Computed values

## Al10CuIr [Pmmm, orthorhombic], shear strain of +6.75% between the [010] and [001] directions
r2SCAN meta-GGA results
mean nearest-neighbour distance: 2.657 Å
shortest Cu–neighbor distance in the first coordination shell: 2.543 Å
maximum distance from Cu to its first-shell neighbors: 2.843 Å